Calculated properties

DSH predicts that KCdIrH6 (F-43m) has a computed electronic band gap of 5.37 eV.
r²SCAN gives monoclinic strontium hafnium platinum oxide Sr₂HfPtO₆ (C2/m) a computed electronic band gap of 2.18 eV.
GW (G₀W₀@PBEsol) gives monoclinic strontium calcium oxide SrCa₅O₆ (C2/m) a computed electronic band gap of 5.68 eV.
HSE06 predicts that WO3 (P21/c) (+1.2% shear strain between [001] and [010]) has a computed electronic band gap of 3.02 eV. As measured, unstrained WO3 (γ, monoclinic I) has a band gap of 2.6 eV (298 K).